Calculations on Tl3WO3F3 [R3] (at 4 GPa) with hybrid DFT (HSE06) yield a cell length a of 6.461 angstrom, a c-axis lattice parameter of 14.43 angstrom, a D_calc of 8.615 g/cm³, a mean nearest-neighbour distance of 2.145 angstrom, a shortest bond length from Tl to its first coordination sphere of 2.670 angstrom and a distance from thallium to the furthest atom in its first coordination sphere of 3.046 angstrom.

Calculations on Cu3Au-type ScIr₃ (2 GPa) with DFT (r2SCAN) yield a cell length a of 3.909 angstrom, a D_calc of 17.29 g/cm³, a mean nearest-neighbour distance of 2.764 angstrom and a mean Sc-site bond distance (CN = 12) of 2.764 angstrom.